DFT results

1. AgAuO2 (Pmmm), at the lattice parameters of AgCuO2: PBEsol (remark: doubtful) polarization-averaged intraband plasma energy 3.268 eV
2. RbCdSbBr3Cl3 (P1), +1.6% [100] uniaxial strain, lateral dimensions fixed: PBEsol lowest ω_opt(Γ) (< 0 if imaginary) 24.80 1/cm, average electronic part of the relative permittivity 3.443, long-wavelength refractive index n∞ averaged over polarisation directions 1.856
3. BaPtInSn2 (Imm2): r²SCAN lattice constant a 4.808 Å, lattice constant b 4.954 Å, lattice constant c 11.38 Å, mass density 8.393 g cm⁻³, mean NN distance 2.850 Å
4. LiZnAsO4 (I-4), at the lattice parameters of LiZnPO4: HSE06 calculated bandgap energy 5.41 eV